HSE06 ΔSCF on r²SCAN+rVV10 geometries run on hydroxylated monoclinic ZrO2(001), with 7.5 bridging OH per nm², Cl atom (bonded to Zr of the surface; accepting an H bond from O) of reacted SiMe3Cl (split into C3H9Si (on O) and Cl (on Zr)), coverage 0.93 per nm² (remark: its lab check passed, but had no case like this; other products may be lower) finished: Cl 2p3/2 core-level binding energy (CLBE, from the surface's pre-adsorption vacuum level, aligned to one measured peak) = 202.64 eV
PBEsol ΔSCF on r²SCAN+rVV10 geometries run on adsorbate-free cubic-phase TaN(100) with structural distortion, Cl atom (bonded to Zr, and to Ta of the surface; one of 4 alike) of intact adsorbed ZrCl4, coverage = 0.65/nm2 (remark: its lab check passed, but had no case like this; the thin slab distorts; the surface is metastable, as it has a lower form; the slab is probably too thin, so it may be 0.4 eV off) finished: Cl 2p3/2 core-level binding energy (CLBE, Fermi-level reference, aligned to one measured peak) = 199.62 eV
r²SCAN ΔSCF on r²SCAN+rVV10 geometries run on Si(100)(2×1) with 0.5 ML NH2 and 0.5 ML H paired on each dimer, with NH2 confined to one side of the row, Cl atom (bonded to Si; Cl-Si 2.13 Å) of intact adsorbed SiCl4, coverage = 0.85/nm2 (remark: its lab check passed, but had no case like this) finished: Cl 2p3/2 core-level binding energy (CLBE, from the surface's pre-adsorption vacuum level, aligned to one measured peak) = 203.16 eV
HSE06 ΔSCF run on amorphous SiO2 with an orthorhombic Hf0.5Zr0.5O2(100) overlayer, added Cl atom (bonded to 1 Hf at 2.50 Å and 1 Zr at 2.50 Å with an angle of 104°; 0.1 Å into the amorphous SiO2 from the interface) at an O vacancy with added Cl (charge +1; 0.1 Å into the amorphous SiO2 from the interface) in a stack (remark: atoms' shifts narrowly missed their lab check; one small model of the interface; the alloy is an ordered stand-in) finished: core-level Cl 2p3/2 binding energy (from the valence band maximum of orthorhombic Hf0.5Zr0.5O2, calibrated to one measured line) = 195.97 eV
PBEsol ΔSCF on r²SCAN+rVV10 geometries run on clean monoclinic HfO2(001) surface, Cl atom (bonded to Zr) of intact adsorbed ZrCl4, coverage = 0.95/nm2 (remark: its lab check passed, but had no case like this; the surface is metastable, as it has a lower form; partly dissociated, with a bond stretched by over 18%; a bond of the surface opens) finished: Cl 2p3/2 core-level binding energy (CLBE, from the surface's pre-adsorption vacuum level, aligned to one measured peak) = 203.76 eV
RPBE ΔSCF on r²SCAN+rVV10 geometries run on clean Si-Co-Si trilayer-terminated CoSi2(111), Cl atom (in Cl3Nb; bonded to Nb, and to Si of the surface; one of 2 alike) of reacted NbCl5 (split into Cl3Nb (on Co and Si) and 2 × Cl (on Si)), coverage = 0.91/nm2 (remark: its lab check passed, but had no case like this; other products may be lower) finished: Cl 2p3/2 core-level binding energy (CLBE, Fermi-level reference, aligned to one measured peak) = 198.52 eV
PBEsol ΔSCF on r²SCAN+rVV10 geometries run on fluorinated anatase TiO2(101), with 5.2 terminal F and 5.2 bridging F per nm², Cl atom (bonded to Hf; one of 4 alike) of intact adsorbed HfCl4, coverage 0.86 per nm² (remark: its lab check passed, but had no case like this) finished: Cl 2p3/2 core-level binding energy (CLBE, from the surface's pre-adsorption vacuum level, aligned to one measured peak) = 204.41 eV
HSE06 ΔSCF on r²SCAN+rVV10 geometries run on bare Ge(100) in the p(2×2) buckled-dimer reconstruction, Cl atom (in Cl3Zr; bonded to Zr, and to Ge of the surface) of the adsorbed product of the step ZrCl4 → ZrCl3* + Cl*, coverage = 0.78/nm2 (remark: its lab check passed, but had no case like this; the product may have lower forms) finished: Cl 2p3/2 core-level binding energy (CLBE, from the surface's pre-adsorption vacuum level, aligned to one measured peak) = 203.39 eV
r²SCAN ΔSCF on r²SCAN+rVV10 geometries run on AlN(0001) with 3/4 ML of F (1 ML = one per top-layer Al atom), Cl atom (bonded to Mo; one of 2 alike) of intact adsorbed MoO2Cl2, coverage = 1.00/nm2 (remark: its lab check passed, but had no case like this; the slab has an unscreened polarization field; the slab's own field lowers the top's lines by roughly 0.55 eV against the substrate's; a bond of the surface opens; less sure, as electrons probably drifted into a level that the hole pulls down) finished: Cl 2p3/2 core-level binding energy (CLBE, from the surface's pre-adsorption vacuum level, aligned to one measured peak) = 205.87 eV
HSE06 ΔSCF on r²SCAN+rVV10 geometries run on bare GaAs(110), Cl atom (bonded to As of the surface) of reacted ClF3 (split into Cl (on As), F (on As) and 2 × F (on Ga)), coverage 0.74 per nm² (remark: its lab check passed, but had no case like this; other products may be lower) finished: Cl 2p3/2 core-level binding energy (CLBE, from the surface's pre-adsorption vacuum level, aligned to one measured peak) = 203.51 eV
RPBE ΔSCF on r²SCAN+rVV10 geometries run on clean Ta(110), Cl atom (in BCl2; bonded to B, and to 3 Ta of the surface) of the adsorbed product of the step BCl3 → BCl2* + Cl*, coverage = 0.81/nm2 (remark: its lab check passed, but had no case like this; the product may have lower forms) finished: Cl 2p3/2 core-level binding energy (CLBE, Fermi-level reference, aligned to one measured peak) = 200.20 eV
HSE06 ΔSCF on r²SCAN+rVV10 geometries run on (10-10)-oriented GaN whose outermost Ga atoms each carry one NH2 and whose outermost N atoms each carry one H, Cl atom (bonded to Mo; Cl-Mo 2.56 Å) of intact adsorbed MoO2Cl2, coverage = 1.01/nm2 (remark: its lab check passed, but had no case like this) finished: Cl 2p3/2 core-level binding energy (CLBE, from the surface's pre-adsorption vacuum level, aligned to one measured peak) = 202.11 eV